Calculated properties

DD-RSH-CAM gives a rhodium-on-magnesium substitution in tetragonal ordered Mg₀.₅Zn₀.₅Se (P4̄m2) (chemically ordered alloy) a dNN(Rh–Se) at q = +2 of 2.37 Å, a distance of the Rh atom from the lattice site, charge +2 of 0.02 Å, a dNN(Rh–Se) at q = +1 of 2.43 Å, a distance of the Rh atom from the lattice site, charge +1 of 0.02 Å, a dNN(Rh–Se) at q = 0 of 2.52 Å and a distance of the Rh atom from the lattice site, charge 0 of 0.01 Å.
r2SCAN+rVV10 predicts that a rhodium-on-arsenic substitution in monoclinic As₂Se₃ (C2/m) (Wyckoff letter i, multiplicity 4, bonded to 6 Se, mean bond length 2.68 Å) has a dNN(Rh–Se) at q = 0 of 2.48 Å and a distance of the Rh atom from the lattice site, charge 0 of 0.19 Å.